Calculations on FeIr4TiZn2 in P4/mmm with r2SCAN+SOC yield a m_orb(Ir) for M ∥ c of 0.032 μ_B, an orbital moment of Ti for a-axis magnetisation of -0.014 μ_B, an orbital moment of Fe for a-axis magnetisation of 0.109 μ_B and an orbital moment of Ir for a-axis magnetisation of 0.026 μ_B.
Calculations on B4FeTa in P6/mmm with r2SCAN+SOC yield an orbital moment of Fe for a-axis magnetisation of 0.031 μ_B and a m_orb(Fe) for M ∥ c of 0.055 μ_B.
With r2SCAN+SOC, we obtain for Ni9Sc2Zr in P63/mmc a m_orb(Sc) for M ∥ c of -0.002 μ_B, a m_orb(Zr) for M ∥ c of -0.003 μ_B, an orbital moment of Sc for a-axis magnetisation of -0.002 μ_B and an orbital moment of Zr for a-axis magnetisation of -0.003 μ_B.
With r2SCAN+SOC, we obtain for MoMnPt6 in P4/mmm a m_orb(Mo) for M ∥ c of 0.066 μ_B, a m_orb(Mn) for M ∥ c of 0.029 μ_B, an orbital moment of Mo for a-axis magnetisation of 0.054 μ_B and an orbital moment of Mn for a-axis magnetisation of 0.029 μ_B.
With r2SCAN+SOC, we obtain for FeNi2Pt9 in P4/mmm a m_orb(Fe) for M ∥ c of 0.093 μ_B, a m_orb(Ni) for M ∥ c of 0.006 μ_B, an orbital moment of Fe for a-axis magnetisation of 0.077 μ_B and an orbital moment of Ni for a-axis magnetisation of -0.005 μ_B.
Calculations on Al2CrCuRh4 in P4/mmm with r2SCAN+SOC yield an orbital moment of Cr for a-axis magnetisation of -0.003 μ_B and a m_orb(Cr) for M ∥ c of 0.003 μ_B.
With r2SCAN+SOC, we obtain for CaFe2O4 in Cmcm a m_orb(Fe) for M ∥ c of 0.018 μ_B and an orbital moment of Fe with magnetisation in the [1 0.64 0] direction of 0.017 μ_B.
With r2SCAN+SOC, we obtain for TiZn3Zr4 in P4/mmm a m_orb(Ti) for M ∥ c of -0.025 μ_B and an orbital moment of Ti for a-axis magnetisation of -0.028 μ_B.
Calculations on Al3MnNb2 in P63/mmc with r2SCAN+SOC yield a m_orb(Mn) for M ∥ c of 0.020 μ_B and an orbital moment of Mn for a-axis magnetisation of 0.030 μ_B.
With r2SCAN+SOC, we obtain for AcBaCrO4 in I4mm a m_orb(Cr) for M ∥ c of -0.021 μ_B.
Calculations on InMnPd4 in C2/m with r2SCAN+SOC yield an orbital moment of Mn with magnetisation in the [1 0 0.38] direction of 0.015 μ_B and a Mn orbital magnetic moment (spin quantization axis along b) of 0.015 μ_B.
Calculations on FeNi5Sb in P4/mmm with r2SCAN+SOC yield a m_orb(Fe) for M ∥ c of 0.052 μ_B and an orbital moment of Fe for a-axis magnetisation of 0.048 μ_B.
With r2SCAN+SOC, we obtain for FeIr2Ni4 in C2/m a m_orb(Fe) for M ∥ [101] of 0.092 μ_B, a m_orb(Ir) for M ∥ [101] of 0.064 μ_B, an orbital moment of Fe with magnetisation in the [−0.46 0 1] direction of 0.096 μ_B and an orbital moment of Ir with magnetisation in the [−0.46 0 1] direction of 0.080 μ_B.
With r2SCAN+SOC, we obtain for Fe3Hf2Ru in P63/mmc a m_orb(Hf) for M ∥ c of -0.040 μ_B, a m_orb(Ru) for M ∥ c of 0.051 μ_B and an orbital moment of Hf for a-axis magnetisation of -0.037 μ_B.
Calculations on Ir3Ni in Cmmm with r2SCAN+SOC yield a Ni orbital magnetic moment (spin quantization axis along b) of 0.035 μ_B and a m_orb(Ni) for M ∥ c of 0.017 μ_B.
Calculations on FeScSi in I4/mmm with r2SCAN+SOC yield a m_orb(Fe) for M ∥ c of 0.050 μ_B, a m_orb(Si) for M ∥ c of -0.001 μ_B, an orbital moment of Sc for a-axis magnetisation of -0.007 μ_B, an orbital moment of Fe for a-axis magnetisation of 0.056 μ_B and an orbital moment of Si for a-axis magnetisation of -0.002 μ_B.